1. step H2* + O* → OH* + H* on Mo(110) with a preadsorbed O coverage of 8.0 nm⁻², 1.12 nm² cell: harmonic transition-state theory on RPBE//rev-vdW-DF2 (remark: the layer rearranges into a higher form than its reference, and a lower one may exist) log10 of the site-normalized forward rate constant in s⁻¹ at unit coverages, 200 °C 0.4, log10 of the site-normalized forward rate constant in s⁻¹ at unit coverages, 300 °C 2.1, log10 of the site-normalized forward rate constant in s⁻¹ at unit coverages, 400 °C 3.3, log₁₀(k_−1/s⁻¹), reverse step, per site with θ = 1 for each reacting adsorbate, T = 300 °C 5.0
2. reaction Ru(C6H6)(chd)* + O* → Ru(C6H6)* + cyclo[CH(O)CH2CH2CHCHCH]* on Ru(10-15), chd: 1,3-cyclohexadiene: harmonic transition-state theory on rev-vdW-DF2 (remark: this method missed its lab check on barriers; only an estimate, as no saddle converged) log10 of the site-normalized forward rate constant in s⁻¹ at unit coverages, 200 °C -7.9, log10 of the site-normalized forward rate constant in s⁻¹ at unit coverages, 300 °C -4.1, log10 of the site-normalized forward rate constant in s⁻¹ at unit coverages, 400 °C -1.4, log₁₀(k_−1/s⁻¹), reverse step, per site with θ = 1 for each reacting adsorbate, T = 300 °C -9.6
3. reaction Rh(CH2CHCH2)2* + O* → Rh(CH2CHCH2)* + CH2CH(CH2)O* on the Rh(211) surface: harmonic transition-state theory on r²SCAN+rVV10//rev-vdW-DF2 (remark: the same calculation in rev-vdW-DF2 missed its lab check on barriers; the path may rise further; a much lower path may exist; only an estimate, as no saddle converged; the slab's lower magnetic state isn't used) log10 of the site-normalized forward rate constant in s⁻¹ at unit coverages, 200 °C -14.5, log10 of the site-normalized forward rate constant in s⁻¹ at unit coverages, 300 °C -9.7, log10 of the site-normalized forward rate constant in s⁻¹ at unit coverages, 400 °C -6.3, log₁₀(k_−1/s⁻¹), reverse step, per site with θ = 1 for each reacting adsorbate, T = 300 °C -1.4